1. barium thiosilicate [P2<sub>1</sub>/c, No. 14]: r2SCAN+rVV10 electric field gradient V<sub>zz</sub> at Si -0.67 ×10²¹ V/m², Si-site field-gradient asymmetry parameter 0.57
2. Li<sub>2</sub>PtIn [F-43m, No. 216]: DFT-r2SCAN PDOS(E<sub>F</sub>) of platinum 5d orbitals per eV per atom of Pt 0.29, PDOS(E<sub>F</sub>) of indium 5s orbitals per eV per atom of In 0.070, PDOS(E<sub>F</sub>) of indium 5p orbitals per eV per atom of In 0.75
3. Fr<sub>2</sub>PbBi<sub>2</sub> [C2/m, No. 12]: r2SCAN+rVV10 nearest-neighbour spacing d(Bi–Bi) 3.07 Å, minimum Pb–Bi interatomic distance 3.12 Å, minimum Fr–Bi interatomic distance 3.81 Å, minimum Fr–Pb interatomic distance 3.89 Å
4. InCr<sub>5</sub>Se<sub>8</sub> [Cm, No. 8]: DFT-r2SCAN μ_0M_s 0.57 T
5. Zr<sub>2</sub>Ni<sub>3</sub>Ge [P6<sub>3</sub>/mmc, No. 194]: DFT-r2SCAN magnitude of C<sub>Q</sub>(Ni) 5.46 MHz, highest ν<sub>NQR</sub>(Ni) 2.91 MHz, electric field gradient V<sub>zz</sub> at Ge 0.63 ×10²¹ V/m², Ge-site field-gradient asymmetry parameter 0.00, magnitude of C<sub>Q</sub>(Ge) 3.00 MHz, highest ν<sub>NQR</sub>(Ge) 0.501 MHz
6. HfTi<sub>2</sub>C [Cmmm, No. 65]: DFT-r2SCAN intraband plasma frequency 3.81 eV, r.m.s. Fermi speed 3.46 ×10⁵ m/s, figure of merit ρ<sub>0λ</sub> 12.8 ×10⁻¹⁶ Ω m², smallest principal plasma frequency 3.08 eV, ω<sub>p</sub>,max 4.19 eV, resistivity scaling figure of merit ρλ for the best axis 11.1 ×10⁻¹⁶ Ω m²
7. YbMnSb<sub>2</sub> [P4/nmm, No. 129]: DFT-r2SCAN mean Bader charge on ytterbium atoms 1.41 e, mean Bader charge on manganese atoms 0.55 e, mean Bader charge on antimony atoms -0.98 e
8. TiMnPt<sub>6</sub> [P4/mmm, No. 123]: DFT-r2SCAN intraband plasma frequency 4.58 eV, r.m.s. Fermi speed 4.25 ×10⁵ m/s, figure of merit ρ<sub>0λ</sub> 11.0 ×10⁻¹⁶ Ω m², smallest principal plasma frequency 4.14 eV, ω<sub>p</sub>,max 4.79 eV, resistivity scaling figure of merit ρλ for the best axis 10.3 ×10⁻¹⁶ Ω m²
9. Ti<sub>2</sub>TaAl<sub>3</sub> [Cmmm, No. 65]: DFT-r2SCAN average volume per atom 16.2 Å3/atom
10. Fr4CoO3 [P-1]: r2SCAN+U+rVV10 ΔE<sub>hull</sub> 0.0 meV/atom, density ρ 7.59 g cm⁻³, formation energy with SOC -1.250 eV per atom
11. Sc3Zn2Ga [P-3m1]: DFT-r2SCAN intraband plasma frequency 3.56 eV, r.m.s. Fermi speed 3.41 ×10⁵ m/s, figure of merit ρ<sub>0λ</sub> 15.7 ×10⁻¹⁶ Ω m², smallest principal plasma frequency 3.52 eV, ω<sub>p</sub>,max 3.58 eV, resistivity scaling figure of merit ρλ for the best axis 15.5 ×10⁻¹⁶ Ω m²
12. CePdGa<sub>5</sub> [P4/mmm, No. 123]: DFT-r2SCAN ρλ along the worst axis 39.5 ×10⁻¹⁶ Ω m²